DFT-LDA predicts that Zr2SeTe3 (P-3m1, no. 164) (P-3m1 order with 20% unlike pairs) has a N(E) within ~0.4 eV of E_F of 0.481 states/eV per atom.